Computed values

Co (Fm-3m, cubic), free-standing (100) slab, 1.73 nm thick,, 10 ML thick; PBEsol (remark: not checked against measurements); excess energy over the bulk crystal (0 K) 0.220 eV/atom; excess energy per nominal surface area (0 K) 2.94 J/m²
bare Mo(110), reaction Mo(NMe2)4 → Mo(NMe2)3* + NMe2* (Mo(NMe2)4 = tetrakis(dimethylamido)molybdenum), 1.12 nm² cell; optB88-vdW//r2SCAN+rVV10 (remark: not checked against measurements; other bonds change too); reaction energy (from the separated reactants to the adsorbed products) -4.69 eV
amorphous indium gallium zinc oxide with an atomic ratio of In:Ga:Zn = 5:1:6, O atom (bonded to 1 In and 2 Zn; 2.78 Å from the defect) at an O vacancy holding one H (charge -1; as H on metal; the missing O was bonded to 2 In and 2 Zn; nearest metals Zn at 1.9 Å, In at 2.1 Å, In at 2.1 Å, Zn at 2.5 Å and In at 3.2 Å); r²SCAN (remark: not checked against measurements; a learned potential made the glass; it may ionize in a larger cell; metals trap two of the electrons, and in HSE06 such forms are almost never as stable as charge +1; without the cell's charged background, about 0.2 eV higher per unit of positive charge; with the core hole its sign may differ); initial-state O 1s binding-energy shift (relative to its element's mean in the defect-free film) 0.20 eV; initial-state O 1s binding-energy shift (relative to the same atom without the defect) -0.04 eV
melt-quenched amorphous InGaZnO4 (quench rate 3 K/ps), In atom (with a share of the trapped electrons; neighbours O at 2.14, 2.31 and 2.35 Å; nearest metal Zn at 2.77 Å; 2.56 Å from the defect) at interstitial H (charge -1; as a hydroxyl; nearest metals Ga at 2.4 Å, In at 2.6 Å, Ga at 2.7 Å, Ga at 2.9 Å and Zn at 3.1 Å); r²SCAN (remark: not checked against measurements; a learned potential made the glass; metals trap two of the electrons, and in HSE06 such forms are almost never as stable as charge +1; without the cell's charged background, about 0.2 eV higher per unit of positive charge; with the core hole its sign may differ); initial-state In 1s binding-energy shift (relative to its element's mean in the defect-free film) 0.46 eV; initial-state In 1s binding-energy shift (relative to the same atom without the defect) 0.02 eV
adsorbed Co atom on the Si-terminated CoSi2(111) surface precovered with 8.1 Cl atoms/nm², slab area 1.12 × 10⁻¹⁴ cm² per cell; optB88-vdW//rev-vdW-DF2 (remark: the same calculation in rev-vdW-DF2 missed its lab check on clean surfaces; the surface itself rearranges); formation energy (against Co(s)) 0.44 eV; change in adsorption energy from the clean surface (positive if weaker) 0.65 eV
defect complex V_O + 2 H near the heterointerface of an amorphous Al2O3 film on amorphous InGaZn4O7, in the amorphous InGaZn4O7, 0.2 Å away from interface 2; HSE06 (remark: one site in one model; a lower structure may be missing; the passivant doesn't stay bonded at the defect; includes a wider rearrangement of the stack; not checked against measurements); binding energy (positive if bound) relative to 2 free H atoms (Fermi level at the VBM of amorphous InGaZn4O7) 10.38 eV; binding energy (positive if bound) relative to 2 free H atoms (Fermi level at mid-gap of amorphous InGaZn4O7) 7.91 eV
gas-phase dissociative ionization e⁻ + Mg(vinyl)Cl → MgCl + C2H3⁺ + 2 e⁻; PBE0-D3(BJ)//ωB97X-D3(BJ) (remark: not checked against measurements); thermochemical threshold energy at 0 K 11.56 eV
gaseous WCl4Br, name: bromotetrachlorotungsten; ωB97X-D3(BJ); Hirshfeld charge on the W atom 0.49 e; least positive Hirshfeld charge on one Cl atom -0.17 e; most positive Hirshfeld charge on one Cl atom -0.05 e; Hirshfeld charge on the Br atom -0.05 e; Hirshfeld spin population on the W atom 0.76; lowest Hirshfeld spin population on one Cl atom 0.01
gas-phase dissociative ionization e⁻ + InH2(NMe3) → InH2⁺ + NMe3 + 2 e⁻; r2SCAN-D4//ωB97X-D3(BJ) (remark: not checked against measurements); thermochemical threshold energy at 0 K 7.59 eV
the gas-phase reaction Ti(nBu)(NMe2)3 → TiH(NMe2)3 + C4H8, C4H8: 1-butene; ωB97M(2)//ωB97M-V (remark: not checked against measurements); activation enthalpy at 298 K (one step) 147.8 kJ/mol
Hf in place of one Cu atom 3.5 Å below the Al-terminated θ-CuAl2(001) surface; BEEF-vdW on rescaled rev-vdW-DF2 geometries (remark: the same calculation in rev-vdW-DF2 missed its lab check on pure metals; a host atom moved far off its site; metastable, as a structure with a displaced host atom lies lower); substitution energy (Hf taken from solid Hf, Cu returned to solid Cu) 1.35 eV
amorphous HfSiO4, reaction Si-O + H2O → Si-OH + H-O of one molecule with one Si-O bond, at one 1.59 Å bond picked for a low transition state, with the attacked Si bonded to 4 O, and the leaving O to 1 Si and 1 Hf at an angle of 117° to the bond; r2SCAN on r2SCAN+rVV10 geometries (remark: barely checked against measurements; a learned potential made the glass; other bonds change too; probably about 0.2 eV too low, to judge by coupled cluster on molecules; the search is unsure in glasses with a metal; the attacked bond doesn't fully break); transition-state energy (relative to the free gas and the empty glass) -0.19 eV